Computed values

formula & system & functional & remark & result \\
\hline
amorphous SiO2 with 4.1 Si-CH3 per nm² & etch step (*O)3Si(CH3) + HF(g) → (*O)3SiF + CH4(g) (HF replacing CH3), reactant-state bonds at one Si centre: r(Si–O) = 1.62/1.64/1.67 Å, r(Si–C) = 1.85 Å, cell area = 1.45 nm² & RPBE//r2SCAN+rVV10 & r2SCAN+rVV10 missed its lab check on barriers; may include the release of crowding strain; one patch of a glass that a learned potential made; one site of one small amorphous model & Ea from the adsorbed state 1.90 eV; saddle-point energy relative to the separated reactants 1.72 eV; reverse barrier from the adsorbed products 3.33 eV \\
amorphous Al2O3 with 7.2 OH per 100 Å² of surface & reaction TiCl4 → TiCl3* + Cl*, 1.11 nm² surface unit cell & r2SCAN+rVV10 & this method missed its lab check on barriers; an unconfirmed saddle; one patch of a glass that a learned potential made; other bonds change too; the saddle may be that of another motion; the slab has a lower form & activation barrier relative to the adsorbed state 0.39 eV; ΔE‡ relative to the separated reactants -1.21 eV \\
Si(111) surface with each topmost Si atom bonded to one H atom & etch step (*Si)GeH2F + H2O(g) → *SiH + GeH2F(OH)(g) (H2O breaking the last Ge-Si back bond), 1.15 nm² supercell & r2SCAN+rVV10 & this method missed its lab check on barriers & Ea (from the adsorbed state) 1.72 eV; saddle-point energy relative to the separated-reactant asymptote 1.41 eV; reverse barrier from the adsorbed products 1.44 eV \\
β-Si3N4(0001) with 6.0 NH2 and 6.0 NH per nm² & reaction N-H* + InMe3 → N-InMe2* + CH4 (first ligand exchange), 1.50 nm² cell & RPBE//r2SCAN+rVV10 & r2SCAN+rVV10 missed its lab check on barriers & Ea from the adsorbed state 1.34 eV; ΔETS with reactants at infinite separation as reference 1.25 eV; reverse barrier from the adsorbed products 1.45 eV \\